DFT results

An O atom (bonded to 2 In and 1 Ga; 1.84 Å from the defect) at an O vacancy holding two H (charge +2; as one H on metal and a hydroxyl; the missing O was bonded to 3 In; nearest metals In at 1.9 Å, In at 2.1 Å, In at 2.3 Å, In at 3.1 Å and Ga at 3.3 Å) in amorphous In-Ga-Zn-O (In:Ga:Zn = 2:1:1) was studied in LAK on r²SCAN geometries (remark: such values missed their lab check; a learned potential made the glass; the sign means little, as η is near 1), where its quadrupole coupling C_Q of ¹⁷O equals 3.09 MHz.

a PbTiO3(001) thin-film capacitor (polar tetragonal P4mm phase) with Co-terminated CoAl(001) electrodes at zero bias (short circuit) (17 cation planes thick, ending in TiO2, CsCl-type CoAl strained to fit the film, abrupt single-domain model, planes counted from the interface that the polarization points away from) was studied in r²SCAN+rVV10 (remark: not checked against measurements), where its mean cation Bader charge in cation plane 1 equals 2.21 e, its mean cation Bader charge in cation plane 2 equals 1.44 e, its mean cation Bader charge in cation plane 3 equals 2.30 e, its mean cation Bader charge in cation plane 4 equals 1.43 e, its mean cation Bader charge in cation plane 5 equals 2.30 e and its mean cation Bader charge in cation plane 6 equals 1.43 e.